FeVCl₆ (space group C2/c) by r²SCAN+U+rVV10 -> electron mass within layers 4.6 m_e, electron density of states mass 5.8 m_e, effective density of conduction states at 300 K 3.5e+20 per cm³, distance to the next conduction band of its spin 0.25 eV, hole mass 18 m_e, hole mass within layers 13 m_e
Pr(ClO₃)₃·2H₂O (space group P2₁2₁2₁) by r²SCAN+rVV10 -> electron mass within layers 6.5 m_e, electron density of states mass 6.3 m_e, effective density of conduction states at 300 K 3.9e+20 per cm³, distance to the next conduction band 0.00 eV, hole mass 14 m_e, hole density of states mass 17 m_e
C₂₆H₂₂Bi₂Br₆S₄ (space group P-1) by r²SCAN+rVV10 -> electron mass within layers 0.99 m_e, electron density of states mass 2.6 m_e, effective density of conduction states at 300 K 1e+20 per cm³, distance to the next conduction band 0.17 eV, hole mass 7.2 m_e, hole mass within layers 4.8 m_e
Ca₂Bi₁₀O₁₇ (space group P1) by r²SCAN+rVV10 -> electron mass within layers 1.2 m_e, electron density of states mass 2.9 m_e, effective density of conduction states at 300 K 1.2e+20 per cm³, distance to the next conduction band 0.27 eV, hole mass 9.5 m_e, hole mass within layers 7.6 m_e
Cu(HSeO₃)₂ (space group P2₁/c) by DFT (r2SCAN) -> electron mass within layers 11 m_e, electron density of states mass 13 m_e, effective density of conduction states at 300 K 1.2e+21 per cm³, distance to the next conduction band of its spin 0.00 eV, hole mass 13 m_e, hole mass within layers 10 m_e
PdTaF₆ (space group C2/m) by r²SCAN+rVV10 -> electron mass within layers 33 m_e, electron density of states mass 28 m_e, effective density of conduction states at 300 K 3.7e+21 per cm³, distance to the next conduction band of its spin 0.90 eV, hole density of states mass 30 m_e, effective density of valence states at 300 K 4.1e+21 per cm³
AuI (space group Cmme) by r²SCAN+rVV10 -> electron mass within layers 0.58 m_e, electron density of states mass 1.3 m_e, effective density of conduction states at 300 K 3.8e+19 per cm³, distance to the next conduction band 0.00 eV, hole mass 0.42 m_e, hole mass within layers 0.35 m_e
PaS₂Br₂ (space group C2/m) by r²SCAN+rVV10 -> electron mass within layers 2.2 m_e, electron density of states mass 1.8 m_e, effective density of conduction states at 300 K 6.1e+19 per cm³, distance to the next conduction band of its spin 0.20 eV, distance to the conduction bottom of the other spin 0.52 eV, hole mass 5.1 m_e